| crystal | symmetry | method | result |
|---|---|---|---|
| CsSnSeS₂ | P1̄ | r²SCAN+rVV10 shifted to the HSE06 gap | refractive index in the long-wavelength limit 2.29; clamped-ion dielectric permittivity ε(∞) 5.25; optical constant n at 589 nm 2.45; optical birefringence (λ → ∞) 0.349; refractive-index anisotropy at 589 nm 0.480; threshold energy for direct absorption of 1 per micrometer 2.69 eV |
| C5H10N2O8Zn | P-1 | r²SCAN+rVV10 shifted to the HSE06 gap | refractive index in the long-wavelength limit 1.64; clamped-ion dielectric permittivity ε(∞) 2.69; optical constant n at 589 nm 1.66; optical birefringence (λ → ∞) 0.267; refractive-index anisotropy at 589 nm 0.295; Abbe number (νd) 34 |